r2SCAN gives K6Pb2O5 (P-1) a hole mass (at 8° from [101]) of 5.1 m_e, a hole mass (at 30° from [1−1−1]) of 16 m_e and a hole mass (at 17° from the normal to the ac plane) of 31 m_e.
r2SCAN gives Cu10Mn2Fe3Sn5S20 (I222, #23) a hole mass (along a) of 2.8 m_e, a hole mass (along c) of 7.8 m_e and a hole mass (along b) of 12 m_e.
r²SCAN+rVV10 predicts that AsI (C2/m, #12) has a hole mass (at 3° from a) of 0.34 m_e, a hole mass (along b) of 1.1 m_e and a hole mass (at 3° from the normal to the ab plane) of 1.7 m_e.
r2SCAN gives SrCa3IrO6 (C2, #5) a hole mass (along b) of 2.9 m_e, a hole mass (at 12° from the normal to the ab plane) of 6.7 m_e and a hole mass (at 12° from a) of 17 m_e.
r2SCAN predicts that Li7Nb8O24 (P1, #1) has a hole mass (at 17° from a) of 14 m_e, a hole mass (at 28° from [1−11]) of 22 m_e and a hole mass (at 8° from [1−1−1]) of 30 m_e.
r2SCAN predicts that AgNbO3 (R3c, #161) has a hole mass (in the ab plane) of 2.4 m_e and a hole mass (along c) of 5.5 m_e.
r2SCAN gives Y2Mo3O12 (Pba2, #32) a hole mass (along a) of 36 m_e.
r2SCAN predicts that CaZrGeO5 (C2/c, #15) has a hole mass (along c) of 0.47 m_e, a hole mass (normal to the bc plane) of 27 m_e and a hole mass (along b) of 36 m_e.
r2SCAN gives Y6MnSn2S14 (P3, #143) a hole mass (in the ab plane) of 25 m_e.
r²SCAN+U predicts that VOF (Pnma, #62) has a hole mass (along a) of 3.6 m_e, a hole mass (along c) of 4.8 m_e and a hole mass (along b) of 10 m_e.
r²SCAN+rVV10 predicts that La3YSe6 (P21/c) has a hole mass (at 6° from the normal to the ab plane) of 0.30 m_e, a hole mass (at 6° from a) of 1.6 m_e and a hole mass (along b) of 2.1 m_e.
r²SCAN+U predicts that Ba2NdWO6 (C2/m, #12) has a hole mass (at 7° from c) of 2.2 m_e, a hole mass (along b) of 2.4 m_e and a hole mass (at 7° from the normal to the bc plane) of 17 m_e.